DFT results

* tetragonal ThAs2, (001) facet: RPBE E_ads(H) from RPBE -0.23 eV, CO adsorption energy (RPBE) -0.35 eV, ΔE_H* − ΔE_CO* from RPBE 0.12 eV
* α-ThSi2-type YbSi2, (105) facet: r2SCAN+rVV10 surface energy 1.00 J/m^2